We ran r2SCAN+rVV10 on a neutral B atom on Ga's site in clean GaAs(111)A-2×2 (1.66 nm² cell) and found that its Bader charge of B in the top atomic layer is 0.09 e, its Bader charge of the B atom in the third atomic layer is 0.24 e and its q_Bader(B), fifth atomic layer is 0.25 e.
When an interstitial B atom (B_i) in cubic ordered Ga0.25Al0.75P [P-43m] (an ordered alloy) is calculated with DFT-r2SCAN, the Q_Bader(B), q = +3 is 0.30 e, the Q_Bader(B), q = +1 is 0.13 e, the Q_Bader(B), q = 0 is 0.21 e and the Q_Bader(B), q = -1 is -0.62 e.
We ran r2SCAN+rVV10 on B on Se's site in As2Se3 [C2/m] (on the 4i site with 3 As neighbours at a mean 2.64 Å) and found that its Q_Bader(B), q = +3 is 0.53 e, its Q_Bader(B), q = +1 is 0.38 e and its Q_Bader(B), q = -3 is -0.10 e.
When an interstitial B atom (B_i) in zircon (ZrSiO4) is calculated with DFT-r2SCAN, the Q_Bader(B), q = +3 is 2.43 e, the Q_Bader(B), q = +1 is 1.00 e, the Q_Bader(B), q = -1 is -0.29 e, the Q_Bader(B), q = -2 is -0.67 e and the Q_Bader(B), q = -3 is -0.95 e.